RPBE gives N grain-boundary diffusion in the (20-21)[1-210] symmetric tilt GB of HCP Ru (remark: the same calculation in r2SCAN missed its lab check) a migration barrier of the interstitial N (along [1-210]) of 0.84 eV and a migration barrier of the interstitial N (along [10-1-4]) of 2.01 eV.